Computed values

| compound | space group | case | theory | remark | work function Φ [eV] | measured |
|---|---|---|---|---|---|---|
| cubic copper | Fm3̄m | (221) slab, unreconstructed (111) vicinal | RPBE on rescaled PBEsol geometries | not checked against measurements | 4.3 | Cu (Fm-3m): work function 4.6 eV (typical value) |